Computed values

Compound	Space group	System	Functional	Remark	Result
monoclinic Sc5SiSe5	C2/m	-	OFR2	doubtful: it includes the strain energy of another functional's geometry	formation energy -1.66 eV/atom
trigonal RbNiInCl6(11-20) surface	P312	9.5 Å thick layer	r2SCAN meta-GGA	-	total magnetic moment per atom 0.22 Bohr magnetons per atom
orthorhombic HfZr3Ni4Au2	Amm2	-	DFT (PBEsol)	-	formation energy -0.60 eV/atom
monoclinic Ca2NbN3	C2/c	-	DFT (PBEsol)	-	low-frequency dielectric constant 74.7